DFT results

At the PBEsol level, Ca2 O6 Sn1 Ti1 in Pmm2, orthorhombic shows a calculated lowest direct band-gap energy E_dir of 3.256 eV.

At the optB88-vdW level, Cl1 Cs1 I2 Sn1 in Pmmm, orthorhombic ((001)-plane biaxial strain: +1%, cell clamped out of plane) shows a calculated lowest direct band-gap energy E_dir of 1.822 eV.